Computed values

single-layer In2S3 with an α-In2Se3-type structure, at -2% biaxial strain, in a form with sixfold metals and the middle anion off-centre, on the polar form's lattice / DFT (PBEsol) (remark: not checked against measurements) / energy relative to the polar form: -84.62 meV per 5-atom cell